Ta5Te2S2 (C2/m, No. 12) was studied in r²SCAN+rVV10, where its mass density equals 12.17 g cm⁻³, its energy above the convex hull of competing phases equals 125 meV per atom, its atomization energy per atom equals 6.40 eV/atom and its density of states at the Fermi level equals 0.48 per eV per atom. Within r2SCAN, lithium aluminate (LiAlO2) (R-3m, No. 166) is found to have a mass density of 3.40 g cm⁻³, an energy above the convex hull of competing phases of 28 meV per atom and an atomization energy per atom of 5.65 eV/atom. As measured, LiAlO2 (phase not stated) has a density of 2.554 g/cm³. Tm5Pd2Tl (I4/mcm, No. 140) was studied in r2SCAN, where its mass density equals 10.68 g cm⁻³, its energy above the convex hull of competing phases equals 7 meV per atom and its density of states at the Fermi level equals 0.97 per eV per atom. Within PBE, LaPdSi2 (Cmcm) is found to have a mass density of 6.31 g cm⁻³, an energy above the convex hull of competing phases of 16 meV per atom, an atomization energy per atom of 5.13 eV/atom and a density of states at the Fermi level of 0.44 per eV per atom. Within r²SCAN+rVV10, Hg2PtCl7 (P-1, No. 2) is found to have a mass density of 5.54 g cm⁻³, an energy above the convex hull of competing phases of 23 meV per atom and an atomization energy per atom of 2.42 eV/atom. Within r2SCAN, KMgH3 (Pm-3m) is found to have a mass density of 1.73 g cm⁻³, an energy above the convex hull of competing phases of -17 meV per atom and an atomization energy per atom of 2.27 eV/atom. LiInO2 (R-3m) was studied in r2SCAN, where its mass density equals 5.86 g cm⁻³, its energy above the convex hull of competing phases equals 17 meV per atom and its atomization energy per atom equals 4.33 eV/atom. Within r²SCAN+rVV10, Li2BaI4 (Cccm) is found to have a mass density of 4.25 g cm⁻³, an energy above the convex hull of competing phases of 25 meV per atom and an atomization energy per atom of 3.27 eV/atom. Zr2P3Te (P4mm, No. 99) was studied in r2SCAN, where its mass density equals 5.76 g cm⁻³, its atomization energy per atom equals 4.95 eV/atom and its density of states at the Fermi level equals 0.227 per eV per atom. KCd2Zn2P3 (R-3m, No. 166) was studied in r2SCAN, where its mass density equals 4.51 g cm⁻³, its energy above the convex hull of competing phases equals -6 meV per atom and its atomization energy per atom equals 2.38 eV/atom. Within r²SCAN+rVV10, ThSbTe (P4/nmm, No. 129) is found to have a mass density of 8.94 g cm⁻³, an energy above the convex hull of competing phases of -50 meV per atom, an atomization energy per atom of 5.11 eV/atom and a density of states at the Fermi level of 0.41 per eV per atom. Within r²SCAN+rVV10, barium thorate (BaThO3) (Pnma, No. 62) is found to have a mass density of 7.66 g cm⁻³, an energy above the convex hull of competing phases of 16 meV per atom and an atomization energy per atom of 7.10 eV/atom. Experimentally, BaThO3 (phase not stated) has a density of 7.66 g/cm³. Within r2SCAN, titanite-type CaSi2O5 (C2/c, No. 15) is found to have a mass density of 3.64 g cm⁻³, an energy above the convex hull of competing phases of 61 meV per atom and an atomization energy per atom of 6.32 eV/atom. K2CaSb4O12 (R-3, No. 148) was studied in r2SCAN, where its mass density equals 4.85 g cm⁻³, its energy above the convex hull of competing phases equals 7 meV per atom and its atomization energy per atom equals 4.44 eV/atom. Within r²SCAN+D4, alpha-germanium selenide is found to have a mass density of 5.25 g cm⁻³ and an energy above the convex hull of competing phases of 18 meV per atom. In the lab, it shows a density of 5.6 g/cm³. Within PBEsol, CsZr2Te3 (P-6m2) is found to have a mass density of 6.65 g cm⁻³ and a density of states at the Fermi level of 0.84 per eV per atom. Within r²SCAN+rVV10, HfSiTe (P4/nmm) is found to have a mass density of 8.35 g cm⁻³, an atomization energy per atom of 5.48 eV/atom and a density of states at the Fermi level of 0.206 per eV per atom. Experiment gives it a density of 8.47 g/cm³ (calculated from lattice parameters). Within r2SCAN, Y2SiI (P-3m1, No. 164) is found to have a mass density of 4.70 g cm⁻³, an atomization energy per atom of 4.50 eV/atom and a density of states at the Fermi level of 0.545 per eV per atom. LaCuP (P63/mmc, No. 194) was studied in r2SCAN, where its mass density equals 6.45 g cm⁻³, its energy above the convex hull of competing phases equals 86 meV per atom, its atomization energy per atom equals 4.87 eV/atom and its density of states at the Fermi level equals 0.75 per eV per atom. Within r²SCAN+D4, bismuth zinc titanate (Bi2ZnTiO6) (I4mm, No. 107) is found to have a mass density of 7.92 g cm⁻³ and an energy above the convex hull of competing phases of 50 meV per atom. KNaLaNbO5 (P4/nmm) was studied in r2SCAN, where its mass density equals 4.47 g cm⁻³, its energy above the convex hull of competing phases equals -23 meV per atom and its atomization energy per atom equals 5.87 eV/atom. Na2SnTeO6 (P6322, No. 182) was studied in r²SCAN+rVV10, where its mass density equals 4.89 g cm⁻³, its energy above the convex hull of competing phases equals 45 meV per atom and its atomization energy per atom equals 4.22 eV/atom. YTa5Ru4 (P4/mmm, No. 123) was studied in r2SCAN, where its mass density equals 13.57 g cm⁻³, its energy above the convex hull of competing phases equals 6 meV per atom, its atomization energy per atom equals 7.30 eV/atom and its density of states at the Fermi level equals 0.37 per eV per atom. Within r2SCAN, Y3S7 (Im-3m, No. 229) is found to have a mass density of 3.88 g cm⁻³, an energy above the convex hull of competing phases of 406 meV per atom, an atomization energy per atom of 4.70 eV/atom and a density of states at the Fermi level of 0.39 per eV per atom. Rh2Ge3O10 (C2/m, No. 12) was studied in r2SCAN, where its mass density equals 6.42 g cm⁻³, its energy above the convex hull of competing phases equals 82 meV per atom and its atomization energy per atom equals 4.79 eV/atom. Within r²SCAN+D4, boron nitride (BN) (Fmm2, No. 42) is found to have a mass density of 2.29 g cm⁻³. In the lab, BN (phase not stated) shows a density of 2.18 g/cm³ (polycrystal, pyrolytic BN, zero porosity). Within r2SCAN, SrCaSi (Pnma) is found to have a mass density of 2.85 g cm⁻³, an energy above the convex hull of competing phases of -19 meV per atom and an atomization energy per atom of 3.40 eV/atom. Within r²SCAN+rVV10, nickel diselenide (NiSe2) (P-3m1, No. 164) is found to have a mass density of 6.65 g cm⁻³, an energy above the convex hull of competing phases of 5 meV per atom, an atomization energy per atom of 3.78 eV/atom and a density of states at the Fermi level of 0.43 per eV per atom. Experiment gives NiSe2 (cubic, Pa-3) a density of 6.795 g/cm³ (293 K, X-ray cell volume). Within PBE, ScMgGa (P-62m, No. 189) is found to have a mass density of 3.81 g cm⁻³, an energy above the convex hull of competing phases of 7 meV per atom, an atomization energy per atom of 3.17 eV/atom and a density of states at the Fermi level of 0.18 per eV per atom. Within r2SCAN, RaNiSi (Pnma, No. 62) is found to have a mass density of 6.39 g cm⁻³, an energy above the convex hull of competing phases of 56 meV per atom, an atomization energy per atom of 3.97 eV/atom and a density of states at the Fermi level of 0.38 per eV per atom. Within r²SCAN+U, vanadyl molybdate (VMoO5) (Cm, No. 8) is found to have a mass density of 4.10 g cm⁻³. Ti5Sn3C3 (P3m1, No. 156) was studied in r2SCAN, where its mass density equals 6.21 g cm⁻³, its energy above the convex hull of competing phases equals 84 meV per atom, its atomization energy per atom equals 5.79 eV/atom and its density of states at the Fermi level equals 0.47 per eV per atom.